an orthorhombic CaBr2 (100)/monoclinic SrGeO3 (10-1) junction was studied in r2SCAN+rVV10, where its work of separation equals 0.716 J/m², its shortest distance across equals 2.28 Å and its interface dipole equals 0.964 eV.
Within r2SCAN+rVV10, a hexagonal Ti (10-10)/orthorhombic RuB2 (001) junction is found to have a work of separation of 6.57 J/m², a shortest distance across of 2.32 Å and a contact potential of 0.272 eV.
Within r2SCAN+rVV10, a tetragonal La2O2Te (103)/cubic AlSb (110) junction is found to have a work of separation of 0.829 J/m², a shortest distance across of 1.81 Å and an interface dipole of -1.92 eV.
a zircon-type HfSiO4 (101)/tetragonal MgF2 (110) junction, lattice match 3 was studied in r2SCAN+rVV10, where its work of separation equals 0.750 J/m², its shortest distance across equals 2.08 Å and its interface dipole equals -0.770 eV.
Within r2SCAN+rVV10, a tetragonal Ta2Se (001)/antifluorite Rh2P (111) junction is found to have a work of separation of 1.23 J/m², a shortest distance across of 2.46 Å and a contact potential of -1.01 eV.
Within r2SCAN+rVV10, a trigonal TiS2 (0001)/cubic SrZrO3 (100) junction is found to have a work of separation of 0.542 J/m², a shortest distance across of 2.88 Å and an interface dipole of 0.723 eV.
Within r2SCAN+rVV10, a monoclinic PbTi3O7 (001)/thortveitite-type In2Si2O7 (110) junction is found to have a work of separation of 1.13 J/m², a shortest distance across of 1.94 Å and an interface dipole of -0.180 eV.
a tetragonal SrGa4 (101)/β-Ta2N (11-2-1) junction was studied in r2SCAN+rVV10, where its work of separation equals 2.63 J/m², its shortest distance across equals 2.64 Å and its contact potential equals 0.141 eV.
a tetragonal TiAlN2 (001) [rock salt (100)]/orthorhombic BaSiN2 (010) junction was studied in r2SCAN+rVV10 (remark: this method failed a lab check: work of separation), where its work of separation equals 0.621 J/m².
Within r2SCAN+rVV10, Ni(111) on WO3(−101) (monoclinic tungsten trioxide structure) (remark: this method failed a lab check: a work of adhesion's change between two substrates) is found to have a work of separation of 0.960 J/m², a work of adhesion (at most twice the metal's surface energy) of 0.962 J/m² and a contact angle of 128 degrees.
a rhombohedral NaRhO2 (10-14)/tetragonal CdGeAs2 (101) junction was studied in r2SCAN+rVV10, where its work of separation equals 0.981 J/m², its shortest distance across equals 1.90 Å and its interface dipole equals -0.812 eV.
Within r2SCAN+rVV10, R-3 BaSnF6(01-12) on R-3c Al2O3(01-12), fit 2 is found to have a work of separation of 1.56 J/m², a shortest distance across of 1.72 Å and an interface dipole of 0.110 eV.
Within r2SCAN+rVV10, a hexagonal BN (0001)/hexagonal Li3P (0001) junction is found to have a work of separation of 0.366 J/m², a shortest distance across of 2.36 Å and an interface dipole of -0.288 eV.
bilayer HfS2 was studied in r2SCAN+rVV10 (remark: this method failed a lab check: work of separation), where its work of separation equals 0.271 J/m².
I4/mmm MoSi2(001) on Pa-3 PtP2(110) was studied in r2SCAN+rVV10 (remark: this method failed a lab check: work of separation), where its work of separation equals 2.69 J/m².
P-3m1 Mg3Sb2(0001) on R-3m TlBiTe2(0001) was studied in r2SCAN+rVV10, where its work of separation equals 0.664 J/m², its shortest distance across equals 2.81 Å and its interface dipole equals -0.497 eV.